compound, space group, functional, result
GaTi3, "Pm-3m, no. 221", DFT (PBEsol), electronic DOS in a window of about ±0.2 eV centered on the Fermi energy 0.935 states/eV per atom; polarization-averaged intraband plasma energy 3.505 eV; (ρλ)_avg over directions 12.02 10⁻¹⁶ Ω m²
RbKS, P42/mmc, GW (G0W0@HSE06), calculated minimum vertical band gap 4.061 eV
InGaS2Te, Cc, optPBE-vdW, ΔHf -0.60 eV/atom
AgYTe2, "P2/m, no. 10", r2SCAN meta-GGA, ΔHf -1.09 eV/atom